At the RPBE on rescaled r²SCAN geometries level, B at a vacancy trap site in niobium metal (Nb) (space group Im-3m) (nearest neighbors of B: 11 Nb) (remark: not checked against measurements) shows a binding energy of interstitial boron to the vacancy excluding ZPE (positive for attraction) of 1.21 eV and a zero-point-corrected vacancy binding energy E_bind of interstitial B (ZPE from r2SCAN, positive when binding is favorable) of 1.29 eV.